{"compound": "Mg₄O₇Zn₃", "space_group": "R3̄m, rhombohedral", "system": "at 2 GPa", "method": "LDA", "electron effective mass [m_e]": 0.31}
{"compound": "Ba4SrO5", "space_group": "I4/m", "method": "rSCAN", "volume [Å³/atom]": 20.4}